PET-MAD-S 1.6 (machine-learned potential) predicts that Sn$_6$Ge$_5$Pb in P3m1 has a frequency of the lowest Γ-point optical mode (negative values denote imaginary frequencies) of 19.81 1/cm.

PBEsol predicts that V$_{10}$Fe in C2/m has a frequency of the lowest Γ-point optical mode (negative values denote imaginary frequencies) of 169.8 1/cm.

MACE-MPA-0 (machine-learned potential) gives La$_2$Ni$_4$ZnGa$_3$ in P-4m2 a frequency of the lowest Γ-point optical mode (negative values denote imaginary frequencies) of 25.10 1/cm.

PET-OMat-S (machine-learned potential) gives AuCrS2 in P2/c (remark: not the ground state) a frequency of the lowest Γ-point optical mode (negative values denote imaginary frequencies) of 52.07 1/cm.

PBEsol gives PbCdSe$_2$ in P3m1 a frequency of the lowest Γ-point optical mode (negative values denote imaginary frequencies) of 11.60 1/cm.

HISS predicts that PuSi$_3$ in Pm-3m (remark: not the ground state; doubtful) has a frequency of the lowest Γ-point optical mode (negative values denote imaginary frequencies) of -60.83 1/cm.

PET-OMat-S (machine-learned potential) gives Nb$_2$MnPt$_9$ in P4/mmm a frequency of the lowest Γ-point optical mode (negative values denote imaginary frequencies) of 59.83 1/cm.

PET-OMat-S (machine-learned potential) predicts that AgIrRh$_4$Ni$_2$Al$_8$ in Imm2 has a frequency of the lowest Γ-point optical mode (negative values denote imaginary frequencies) of 91.05 1/cm.

PBEsol predicts that ZnInPTe in R3m has a frequency of the lowest Γ-point optical mode (negative values denote imaginary frequencies) of 46.02 1/cm.

r2SCAN gives MnWP$_2$ in P6$_3$/mmc (remark: doubtful) a frequency of the lowest Γ-point optical mode (negative values denote imaginary frequencies) of 96.50 1/cm.

MACE-MPA-0 (machine-learned potential) gives ZrRuCoMg in F-43m a frequency of the lowest Γ-point optical mode (negative values denote imaginary frequencies) of 172.9 1/cm.

PET-OMAD-S (machine-learned potential) gives Ti$_4$VGe$_3$ in I4/mcm a frequency of the lowest Γ-point optical mode (negative values denote imaginary frequencies) of 104.4 1/cm.

LDA gives AgCuIn in I4/mmm a frequency of the lowest Γ-point optical mode (negative values denote imaginary frequencies) of 64.14 1/cm.

PBEsol gives HfTaAl in P6$_3$/mmc a frequency of the lowest Γ-point optical mode (negative values denote imaginary frequencies) of 75.42 1/cm.

PET-OMat-S (machine-learned potential) predicts that CaAu4Sn in F-43m has a frequency of the lowest Γ-point optical mode (negative values denote imaginary frequencies) of -28.25 1/cm.

PBEsol gives Pt$_6$PbAl in P4/mmm a frequency of the lowest Γ-point optical mode (negative values denote imaginary frequencies) of 58.85 1/cm.